Calculated properties

Crystal; Symmetry; System; Functional; Remark; Result
bixbyite In₂O₃; Ia3̄, cubic; Zn-on-In substitution next to a N-on-O substitution, charge +3, spin 1/2, on the In site with 6 O at a mean 2.19 Å, about C1 symmetry, nucleus: In with 5 O at 2.07 to 2.17 Å, 3.69 Å from the atom with the most spin; PBEsol on HSE06 geometries; the sign means little, as η is near 1; ¹¹⁵In nuclear quadrupole coupling constant -181 MHz
a-InGaZnO (In:Ga:Zn = 1:3:6); -; "O atom (bonded to 2 Ga and 2 Zn; 3.66 Å from the defect) at an O vacancy (charge 0; the missing O was bonded to 1 Ga and 3 Zn; nearest metals Zn at 1.5 Å, Ga at 2.2 Å, Zn at 2.4 Å, Zn at 2.6 Å and Ga at 3.1 Å)"; DFT-r2SCAN; "not checked against measurements; a learned potential made the glass; it may ionize in a larger cell; with the core hole its sign may differ"; "initial-state oxygen 1s core-electron binding energy minus its mean value in the film without defects 0.42 eV; defect-induced initial-state shift in the O 1s binding energy of the same atom -0.07 eV"
wurtzite GaN; P63mc; Li on Ga's site next to interstitial Li, charge 0, spin 1/2, about Cs symmetry, nucleus: Li with 3 N at 1.96 to 2.05 Å, 1 Li at 2.03 Å and 4 Ga at 2.43 to 2.62 Å, part of the defect, 1.96 Å from the atom with the most spin; DD-PBE0 on HSE06 geometries; -; "a_iso(⁷Li) 8.65 MHz; dipolar HFCC A_dip of ⁷Li (A∥ = A_iso + 2A_dip) 3.89 MHz; CQ(⁷Li) -0.26 MHz; N↑ − N↓ in the atom's Voronoi cell 0.026 electrons"
distorted, bare (100) slab of cubic TaN; -; "surface Ta atom (bonded to 5 N, and to Cl of the adsorbate; 0.7 Å below the adsorbate-free surface's top heavy atom; one of 2 alike) beside intact adsorbed TaCl5, adsorbate coverage of 0.65 per nm²"; RPBE ΔSCF on r2SCAN+rVV10 geometries; "its lab check passed, but had no case like this; the thin slab distorts; the surface is metastable, as it has a lower form; the slab is probably too thin, so it may be 0.4 eV off"; Ta 4f7/2 binding energy shift relative to the substrate peak 0.03 eV
amorphous In-Ga oxide (In:Ga = 1:1); -; "Ga atom (neighbours O at 1.85, 1.91 and 1.93 Å; H at 1.57 Å; nearest metal Ga at 3.00 Å; 1.57 Å from the defect) at an O vacancy holding one H (charge +1; as H on metal; the missing O was bonded to 1 In and 2 Ga; nearest metals Ga at 1.9 Å, In at 2.3 Å, Ga at 2.8 Å, In at 3.5 Å and In at 3.6 Å)"; DFT-r2SCAN; "not checked against measurements; a learned potential made the glass; without the cell's charged background, about 0.2 eV higher per unit of positive charge; with the core hole its sign may differ"; "initial-state gallium 1s core-electron binding energy minus its mean value in the film without defects -0.17 eV; defect-induced initial-state shift in the Ga 1s binding energy of the same atom -0.18 eV"
gas-phase abstraction reaction of HfCl₄ with GeH₃ to give HfCl₃ and GeH₃Cl; -; -; r2SCAN-D4//ωB97X-D3(BJ); "the same calculation in ωB97M-V missed its lab check on activation energies; the saddle lies below the separated products; a lower saddle may exist; strong spin-orbit coupling is left out"; activation enthalpy at 298 K relative to the separated reactants on the doublet surface 72.9 kJ mol⁻¹
MgZnSe2; P-4m2; P on Mg's site, an ordered alloy; DFT-HSE06; the host's gap may be too narrow; "transition level ε(+/0) measured from the VBM 1.80 eV; transition level ε(+/0) measured down from the CBM 1.14 eV; transition level ε(0/-) measured from the VBM 2.36 eV; transition level ε(0/-) measured down from the CBM 0.58 eV"
(100)-oriented NiO with a clean surface; -; reaction NiCl2* + PMe3(g) → NiCl2(PMe3)* at a top Ni atom (originally bonded to 5 O), in-plane supercell area: 1.38 nm2; ωB97M-V//r2SCAN+rVV10; not checked against measurements; reaction energy of the ligand's uptake -1.47 eV
YMg2Cu9; P63/mmc; r2SCAN structure; r2SCAN + Boltzmann transport with a constant relaxation time; "this method missed its lab check on Hall coefficients for a constant mean free path; so anisotropic that a polycrystal's value can lie far from the mean"; "weak-field ordinary Hall coefficient at 295 K with the magnetic field along the a axis 2.54 ×10⁻¹⁰ m³/C; 295 K low-field ordinary Hall coefficient (B along c, electrons negative, holes positive) -1.68 ×10⁻¹⁰ m³/C; direction-averaged ordinary low-field Hall coefficient RH at 295 K (negative for electrons) 1.14 ×10⁻¹⁰ m³/C"
elementary step *CH₂CHCHC → *CHCHCHC + *H on tetragonal-phase MoSi₂(110) with mixed Mo/Si termination; -; -; r2SCAN+rVV10//rev-vdW-DF2; not checked against measurements; reaction energy at infinite separation of the adsorbed species 0.14 eV
monoclinic ZrO2; P21/c; Al on Zr's site next to interstitial F, charge -1, spin 1/2, about C1 symmetry, nucleus: O with 3 Zr at 2.06 to 2.15 Å, 2.49 Å from the atom with the most spin; DFT-HSE06; this charge is never the stable one; "isotropic part of the ¹⁷O hyperfine tensor -6.52 MHz; ¹⁷O anisotropic hfi parameter (A∥ − a)/2 -5.97 MHz; eQV_zz/h at the ¹⁷O nucleus -1.06 MHz; quadrupolar asymmetry parameter ηQ 0.70; N↑ − N↓ in the atom's Voronoi cell 0.032 electrons; s contribution to the site's PAW-sphere spin magnetisation 0.001 electrons"
the reaction NiCl2* + SiH3* → NiCl* + SiH3Cl* on Ni/Si-terminated NiSi(010) (axes b < a < c); -; -; optB88-vdW//rev-vdW-DF2; "the same calculation in rev-vdW-DF2 missed its lab check; a pose with a barely broken bond is lower"; barrier height from the separately adsorbed reactants 0.42 eV
two GaSe-type In₂SeTe layers, Te-In-In-Se (from the bottom) on Se-In-In-Te (from the bottom), AbbA CbbC stacked; -; registry given bottom first, anions in caps; r2SCAN+rVV10; not checked against measurements; "energy of the top of the valence band measured from the vacuum level on the upper side, at 0.19 of the distance from Γ to K -5.761 eV; VBM weight on layer 1 from the bottom 50 %; VBM weight on layer 2 from the bottom 50 %; CBM at Γ vs. vacuum (top surface) -4.472 eV; CBM weight on layer 1 from the bottom 50 %; CBM weight on layer 2 from the bottom 50 %"
monoclinic HfO₂; P2₁/c, monoclinic; oxygen–hafnium divacancy, O sublattice position coordinated by 3 Hf atoms, mean separation 2.08 Å, total spin magnetization 1 μB (charge state +1), 0 μB (charge state 0); DD-r2SCAN; such values missed their lab check; "photon energy of vertical emission on electron capture at charge +1, if radiative 3.05 eV; Franck-Condon photoionization energy for electron release from charge 0 6.35 eV"
ordered Ga₀.₈₇₅Al₀.₁₂₅As; F4̄3m, cubic; Pt-on-Al substitution, atomically ordered alloy, each species in equilibrium with its pure elemental phase; r2SCAN with HSE06 band edges; not checked against measurements; "midgap formation energy 2.28 eV; stable charge state q at midgap EF 0.00 e"
the reaction IrH(PF3)4* → Ir(PF3)4* + H* on Ir(111) precovered with 5.0 O per nm²; -; 1.61 nm² cell; RPBE//rev-vdW-DF2; "a pose with a barely broken bond is lower; an adsorbed state may be short-lived; the saddle is mainly another motion than the bond's breaking; the top lies below the separated reactants or products"; Ea,rev (from separately adsorbed products) -0.50 eV
Mo(110), with half a layer of O in threefold hollows (2×1); -; "C atom (in C12H10Co2O6; bonded to H, C and 2 Co) of reacted dicobalt hexacarbonyl tert-butylacetylene (rearranged), coverage 0.55 per nm²"; r2SCAN+rVV10; other products may be lower; "C-H bond distance 1.08 Å; bond length d(C-C) 1.43 Å; smallest bond length d(C–Co) 1.93 Å; largest bonded C–Co distance 1.98 Å; height relative to the topmost heavy atom of the surface before adsorption 3.3 Å"
Ga vacancy near the pseudomorphic In₀.₅Ga₀.₅As/InP(001) interface; -; 8.1 Å deep in In₀.₅Ga₀.₅As, measured from interface 1, 4-fold coordinated by As; HISS; "one site in one model; shallow levels aren't counted; the defect moves or rebonds away from this site"; "stable charge state at the VBM of In₀.₅Ga₀.₅As 1 e; equilibrium charge state with EF at the conduction band edge of In₀.₅Ga₀.₅As -3 e"
an O vacancy with 2 N in place of 2 O beside it near the interface of amorphous Al2O3 on amorphous InGaZnO4; -; 0.2 Å into the amorphous InGaZnO4 from interface 1; TASK; "one site in one model; involves a charge at which two N have bonded as N2 or its anion; the defect moves or rebonds away from this site; includes a wider rearrangement of the stack; an unsure charge correction; its depth differs with its charge; the same calculation in HSE06 missed its lab check"; "+6/+5 CTL referenced to the VBM of amorphous InGaZnO₄ 0.98 eV; +5/+4 CTL referenced to the VBM of amorphous InGaZnO₄ 1.17 eV; +4/+3 CTL referenced to the VBM of amorphous InGaZnO₄ 1.57 eV"
α-PdCl₂, (110) surface; -; ligand transfer Cl* + Zn(C2H5)2 → C2H5* + ZnCl(C2H5), which hands C2H5 to a top Pd atom (originally bonded to 4 Cl), in-plane supercell area: 1.55 nm2; rev-vdW-DF2//r2SCAN+rVV10; r2SCAN+rVV10 missed its lab check on barriers; "activation barrier relative to the adsorbed state 0.62 eV; ΔETS (relative to the separated reactants) 0.05 eV; reverse activation energy from the adsorbed products 1.02 eV; maximum energy climb along the path through desorption, from any state to a later one 0.73 eV"
clean Ru(0001) surface; -; "C atom (bonded to N and 3 C; one of 2 alike) of intact adsorbed W(NtBu)2(NMe2)2, adsorbate coverage of 0.63 per nm²"; RPBE ΔSCF on r2SCAN+rVV10 geometries; "its lab check passed, but had no case like this; partly dissociated, with a bond stretched by over 18%; at best metastable, as a reacted form is lower"; binding energy of the C 1s photoemission line (zero at the Fermi level, calibrated using one measured line) 285.67 eV
Ge(100)-(2×1), with one SH and one H on each dimer, and every SH on the same side of the row; -; reaction S-H* + AlMe3 → S-AlMe2* + CH4 (first ligand exchange), 1.28 nm² cell; HSE06-D3(BJ)//r2SCAN+rVV10; not checked against measurements; "energy of adsorption before reaction, with negative values for bound states -0.90 eV; ΔE_rxn from the separated reactants to the separated products -2.15 eV; overall reaction energy at the best site found, separated reactants to separated products -2.20 eV; reaction energy excluding product desorption (separated reactants to adsorbed products) -2.34 eV; desorption energy of the gaseous product 0.19 eV"
interstitial H near the interface of Si3N4 on GaN(1-100); -; 5.8 Å into the GaN from interface 2, bonded to 1 Ga + 1 N at charge +1, bonded to 3 Ga at charge -1; DFT-r2SCAN; "one site in one model; the same calculation in HSE06 missed its lab check"; E(+1/-1) − EV, with EV of GaN 2.18 eV
vapor-phase silylation Cu(acac)2 + SiH₂Cl₂ → Cu(SiHCl₂)(acac) + Hacac; -; Hacac: acetylacetone (enol), acac: acetylacetonate; transition-state theory with Eckart tunneling on ωB97M-V//ωB97X-D3(BJ); not checked against measurements; "log10 of the reaction efficiency k/k_coll at 100 °C in the high-pressure limit -24.5; log10 of the reaction efficiency k/k_coll at 200 °C in the high-pressure limit -20.5; log10 of the reaction efficiency k/k_coll at 300 °C in the high-pressure limit -17.9; log10 of the reaction efficiency k/k_coll at 400 °C in the high-pressure limit -16.0"
clean Rh(111) surface; -; "C atom (in C4H13NSi2; bonded to 3 H and Si; one of 4 alike) of reacted SiMe3(NHSiMe3) (split into C4H13NSi2 (on Rh) and 2 × CH3 (on Rh)), adsorbate coverage of 1.01 per nm²"; r2SCAN ΔSCF on r2SCAN+rVV10 geometries; "not checked against measurements; other products may be lower; the hole is probably overscreened in this small cell"; core-level C 1s binding-energy shift (relative to C bonded to 3 H and Si in gaseous SiMe3(NHSiMe3), after adding the adsorbate-free surface's work function) -0.17 eV
Re; P6₃/mmc, hexagonal; freestanding 2.9 nm thick membrane with (0001) surface orientation, made, 13-monolayer film, J ∥ [112̄0], 300 K; DFT-r2SCAN; "not checked against measurements; a lower magnetic state may have been missed"; "width-normalized ballistic conductance 40.6 G₀/nm; area-normalized ballistic conductance 1.08 ×10¹⁵ S/m²; conductance per unit cross section relative to bulk in the ballistic limit 0.976; conductivity relative to bulk at the same constant relaxation time 0.950"
hexagonal La₂O₃(0001) hydroxylated to 10.0 OH/nm²; -; "reaction O-La(C5H5)2* + H2O → O-La(C5H5)(OH)* + CpH (co-reactant's ligand exchange; following O-H* + LaCp3 → O-La(C5H5)2* + CpH; the grafted La is bonded to one O and two OH of the surface), 1.20 nm² simulation cell"; transition-state theory on rev-vdW-DF2//r2SCAN+rVV10; "r2SCAN+rVV10 missed its lab check on barriers; the barrier may be largely the molecule's release from another site; the products lie above the transition state; the reference surface relaxed to a lower form; the surface rearranged as it relaxed"; "log₁₀ of the rate of crossing the barrier from the gas, per free site, in s⁻¹, at p = 1 Torr and T = 200 °C 3.7; log₁₀ of the rate of crossing the barrier from the gas, per free site, in s⁻¹, at p = 1 Torr and T = 300 °C 3.5; log₁₀ of the rate of crossing the barrier from the gas, per free site, in s⁻¹, at p = 1 Torr and T = 400 °C 3.3; log₁₀ of the first-order rate constant for reaction from the adsorbed state, in s⁻¹, at 100 °C 3.8; log₁₀ of the first-order rate constant for reaction from the adsorbed state, in s⁻¹, at 200 °C 5.9; log₁₀ of the first-order rate constant for reaction from the adsorbed state, in s⁻¹, at 300 °C 7.2"
a-HfO₂/ML-WS₂; -; "W atom (bonded to 5 S at 2.37 to 2.40 Å; 2.4 Å from the defect's centre; 3.0 Å into the monolayer WS2 from the other interface) at an S vacancy (charge 0; 1.5 Å into the monolayer WS2 from the interface) in a stack"; HSE06 ΔSCF on HSE06+D3(BJ) geometries; "atoms' shifts narrowly missed their lab check; one small model of the interface"; EB(W 4f, with defect) − EB(W 4f, same atom without defect) -0.05 eV
ordered Hf₀.₅Zr₀.₅O₂; P1̄, triclinic; Sr-on-Zr substitution, ordered alloy; r2SCAN with HSE06 band edges + a polaron self-interaction correction; a charge may not be stable; "E_ZPL (electron capture, initial charge -1) 4.03 eV; reorganization energy for electron capture by the q = -1 defect 1.34 eV; mean phonon energy of the q → q − 1 electron-capture transition with q = -1 65 meV; Huang–Rhys factor (lower bound) for electron capture in the -1 charge state 20.7; classical barrier for electron capture by multiphonon emission at a center of charge -1 1.34 eV; 300 K emission peak width (FWHM) for capture of a CBM electron by the -1 charge state 0.75 eV"
4H-SiC; P6₃mc, hexagonal; H interstitial next to a Ti-on-Si substitution, Si(k) site, total magnetization 0 μ_B (q = +1) and 1 μ_B (q = 0); DFT-r2SCAN; one charge is never the lowest (negative U); "mass-weighted displacement ΔQ between charge states +1 and 0 3.04 amu^½ Å; maximum atomic displacement between charge states +1 and 0 0.76 Å"
the first transition state in the aqueous cleavage of the Si-C bond of SiH-CH2 at a corner of the cage Si4(CH2)6, whose other corners bear H (a cluster model of SiC) by OH⁻; -; "3 further explicit waters, etchant at 1 mol/L, direct path with no adduct; at this point: Si-O forms and Si-C breaks"; B3LYP-D4/C-PCM; -; "distance between the central Si and the leaving C 2.772 Å; imaginary frequency magnitude 242 cm^-1; forming Si–O bond distance 1.755 Å; angle of the bond being formed to the leaving-group bond 171 °"
H₃O⁺-promoted hydrolysis of the Si–N bond of the Si3N4 model cluster Si(NH₂)₂(OH)-NHSiH₃ in water; -; associative attack at 1 molar etchant, with 6 more water molecules included explicitly; r2SCAN-D4/SMD//B3LYP-D4; "this method missed its lab check; in ωB97M-V/SMD it lies below a neighboring minimum, so is no barrier from that side"; "ΔG(separated reactants → TS3) at 25 °C with 2 H transfers in TS3 -33.7 kJ mol⁻¹; ΔG(isolated reactants → TS4 with 2 H transfers) at 25 °C -44.4 kJ mol⁻¹"